| compound | symmetry | functional | remark | Mg3AsSb–Mg3AsBi mixing energy (Pm endmembers as reference) [meV atom⁻¹] |
|---|---|---|---|---|
| Mg6As2BiSb | Fmm2 | GGA-PBEsol | doubtful: the reference from which the result counts may be unsound | 4.065 |